[DFT-PBEsol] Mn/Ru(10-10) (single adatom): distance to the nearest Ru atom (at the easiest hop's saddle) = 2.27 Å, height above the clean surface's outermost atom (at the easiest hop's saddle) = 1.48 Å, Bader charge (at the easiest hop's saddle) = 0.50 e, magnitude of its Hirshfeld spin moment (at the easiest hop's saddle) = 3.90 μB